a-InGaZnO4 obtained at a quenching rate of 3 K ps⁻¹, O atom (bonded to 1 In, 1 Ga and 1 Zn; to 2 In, 1 Ga and 1 Zn without the defect; 3.75 Å from the defect) at an O vacancy holding one H (charge -1; as H on metal; the missing O was bonded to 2 In, 1 Ga and 1 Zn; nearest metals Zn at 1.7 Å, Ga at 1.7 Å, In at 2.0 Å, In at 2.3 Å and Zn at 3.2 Å); LAK on r2SCAN geometries (remark: such values missed their lab check; a learned potential made the glass; it may ionize in a larger cell; metals trap two of the electrons, and in HSE06 such forms are almost never as stable as charge +1); ¹⁷O quadrupolar coupling constant C_Q 3.92 MHz
SiO2 [P3_121], α-quartz phase, tensile loading in the [0001] direction, remaining stresses relaxed to zero; DFT-PBEsol; true stress at 22.5% elongation 28.6 GPa; true stress at 25% elongation 33.3 GPa; true stress at 27.5% elongation 38.2 GPa; true stress at 30% elongation 43.3 GPa; true stress at 32.5% elongation 48.5 GPa; true stress at 35% elongation 53.6 GPa